DFT results

crystal & space group & case & theory & remark & result \\
\hline
LaHfGe3 & P63/mmc & - & r²SCAN+SOC & - & DOS within ~0.4 eV of E$_F$ 0.232 states/eV per atom \\
hexagonal Nb$_2$CuAl$_3$ & P6$_3$/mmc & - & r²SCAN+SOC & - & DOS within ~0.4 eV of E$_F$ 0.312 states/eV per atom \\
tetragonal CaLa$_5$S$_8$ & I-4 & neutral sulfur vacancy defect (site 1 of 2), 28-atom simulation cell & optPBE-vdW & - & DOS within ~0.4 eV of E$_F$ 0.631 states/eV per atom \\
tetragonal TiNi$_{12}$Sb$_3$ & P4/mmm & gold at the nickel position (site 2 of 5), dopant: Au, 8.33% & GGA-PBEsol & - & DOS within ~0.4 eV of E$_F$ 0.749 states/eV per atom \\
hexagonal titanium mononitride (TiN) & P-62m & - & r²SCAN & - & DOS within ~0.4 eV of E$_F$ 0.658 states/eV per atom \\
hexagonal Sc$_3$Pt$_2$Ag$_3$ & P-62m & - & AM05 & - & DOS within ~0.4 eV of E$_F$ 0.597 states/eV per atom \\
hexagonal Sr$_5$Al$_5$Sn & P-6m2 & lead at the aluminum position (3-fold site), 1 out of 20 & HSEsol & - & DOS within ~0.4 eV of E$_F$ 0.273 states/eV per atom \\
trigonal V$_5$Mo & P-3m1 & niobium at the vanadium position (site 1 of 3), 1 out of 30 & HSE & doubtful: it relaxed to a cell whose proportions differ from the given one's by over 8% & DOS within ~0.4 eV of E$_F$ 0.899 states/eV per atom \\
tetragonal YZrN$_2$ & P4/mmm & neutral zirconium-on-yttrium antisite, 32-atom simulation cell & GGA-PBEsol & - & DOS within ~0.4 eV of E$_F$ 0.252 states/eV per atom \\
orthorhombic La$_5$Ge$_2$Te & Fmmm & - & HSE & - & DOS within ~0.4 eV of E$_F$ 0.955 states/eV per atom \\
monoclinic ZrTaNb$_9$ & Cm & - & LDA & - & DOS within ~0.4 eV of E$_F$ 1.400 states/eV per atom; mixing energy relative to Ta$_2$Nb$_9$ and Zr$_2$Nb$_9$ in the C2/m structure 6.484 meV atom⁻¹ \\
trigonal Hf3SSeTe4 & P3m1, #156 & neutral Hf vacancy defect (Vac_Hf) (next to 3 S), 36-atom cell & HSE06+D3(BJ) & doubtful: the cell, or its vacuum, may be too small for this result & DOS within ~0.4 eV of E$_F$ 0.121 states/eV per atom \\